We ran ωB97X-D3(BJ) on gaseous GeI3⁺ (singlet, cation of: triiodogermyl radical) and found that its distance from central Ge to ligand I is 2.388 Å and its angle I-Ge-I is 120 °.
When gaseous GeI3 is calculated with PBE0-D3(BJ), the coordination bond length Ge-I, central atom to ligand is 2.536 Å, the IAO atomic charge at the Ge center is 0.27 e and the Bader charge of the central Ge atom is 0.84 e.
When gaseous GeI2⁺ (doublet, cation of: diiodogermylene) is calculated with ωB97X-D3(BJ), the distance from central Ge to ligand I is 2.411 Å and the angle I-Ge-I is 121 °.